DFT results

r2SCAN+D3(BJ) gives TiSnS2Se2 [P-3m1] an average electron effective mass of 0.91 m0.
HSEsol predicts that monoclinic C$_{18}$H$_{12}$N$_2$O$_2$ [C2] has an average electron effective mass of 3.35 m0.
DFT-HSE06 gives trigonal Ca$_3$Sc$_3$Si$_2$TaO$_{14}$ [P321] an average electron effective mass of 4.59 m0.
DFT-HSE06 gives EuI2 [Pnma] an average electron effective mass of 0.67 m0.
mBEEF gives triclinic C$_{50}$H$_{48}$N$_6$S$_2$ [P$\bar{1}$] an average electron effective mass of 2.28 m0.
DFT-r2SCAN gives rhombohedral ordered Cd$_{0.25}$Hg$_{0.5}$Zn$_{0.25}$Te [R3m] (remark: doubtful: the gap is so narrow that the bands may be inverted) an average electron effective mass of 0.02 m0.
DFT-r2SCAN predicts that InPS3 [Immm] (remark: doubtful: two programs disagree under PBEsol) has an average electron effective mass of 0.78 m0.
DFT-HSE06 predicts that cubic Zr$_4$IrRh$_3$As$_4$ [P$\bar{4}$3m] has an average electron effective mass of 0.94 m0.
optB86b-vdW gives monoclinic InSiGe$_2$C$_3$N [Pm] an average electron effective mass of 0.36 m0.
DFT-HSE06 predicts that monoclinic Cs$_2$H$_2$Te [C2/c] ((010) biaxial strain, ε = +1%) has an average electron effective mass of 0.59 m0.
DFT-PBEsol gives Ba2GeSe2S2 [P21/m] an average electron effective mass of 0.54 m0.
DFT-r2SCAN predicts that monoclinic Ca$_2$MnSbO$_6$ [C2/m] (under +1.2% shear between [001] and [010]) (remark: not the ground state) has an average electron effective mass of 1.20 m0.
DFT-r2SCAN predicts that LiNbO3-type MgTiO$_3$ [R3c] ((0001) biaxial strain, ε = -1%) (remark: doubtful) has an average electron effective mass of 1.89 m0.
DFT-r2SCAN predicts that monoclinic YSc$_2$Al$_3$N$_6$ [Cm] has an average electron effective mass of 0.37 m0.
DFT-PBEsol predicts that RbSrCl3 [P4/mbm] has an average electron effective mass of 0.43 m0.
DFT-r2SCAN predicts that YKCs2Br6 [Fm-3m, #225] (+3.6% isotropic strain within the (001) plane) (remark: doubtful: the result may have an error that comes from the set-up or the analysis) has an average electron effective mass of 0.87 m0.